near-interface Ga dangling bond with three N back-bonds at Al2O3/Al0.25Ga0.75N(0001), 0.9 Å into the Al0.25Ga0.75N from interface 1, the Ga face, (0001), of Al0.25Ga0.75N against Al2O3, total charge +1, reaction: Ga-H + H on an anion → bare Ga + H2 by HSE06 + transition-state theory with a kT/h prefactor (remark: one path at one site in one model; not checked against measurements) → log10(k_rev/s⁻¹) with zero-point energy correction at 125 °C 10.3, log10(k_rev/s⁻¹) with zero-point energy correction at 400 °C 11.6
Si dangling bond back-bonded to three N atoms near the interface of Si3N4 on the polar faces of Al0.25Ga0.75N, 5.1 Å into the amorphous Si3N4 from interface 2, the N face, (000-1), of Al0.25Ga0.75N against Si3N4, total charge 0, reaction: Si-H + H′2 → Si-H′ + HH′ by HSE06 + transition-state theory with a kT/h prefactor (remark: one path at one site in one model; the products have a lower arrangement; not checked against measurements) → log10(k_rev/s⁻¹) with zero-point energy correction at 125 °C 5.9, log10(k_rev/s⁻¹) with zero-point energy correction at 400 °C 9.0